Calculated properties

transition-state theory on r2SCAN+rVV10 (no better than guessing on published processes) gives the initial uptake of bis(ethylcyclopentadienyl)ruthenium after the inhibitor (dimethylamino)trimethylsilane (100 Pa; a full layer wherever it stays) on bare ruthenium(0001) versus amorphous SiO₂, OH coverage 4.1 nm⁻² (precursor at 10 Pa) (remark: this method missed its lab check on sticking probabilities; first steps on ideal surfaces, not a film's selectivity; one patch of a glass that a learned potential made; the slab has a lower form; this approach missed its lab check on selectivity; uptake on Ru(0001) is rough; uptake on SiO2 may be too high) a log10 of the uptake rate ratio of Ru(0001) to SiO₂ at 150 °C of 44.6 and a log10 of the uptake rate ratio of Ru(0001) to SiO₂ at 250 °C of 36.3.